At the r2SCAN meta-GGA level, a Sc interstitial defect in Si (net spin 1 μB at charge +2 and 2 μB at charge +1) (remark: the spin is unsure; this method missed its lab check) shows a transition level ε(2+/+) measured from the VBM of 0.26 eV and a transition level ε(2+/+) measured down from the CBM of 0.51 eV. Measurements on Si (Fd-3m) find a defect level below the conduction band of 0.5 eV (for Sc, double donor, interstitial).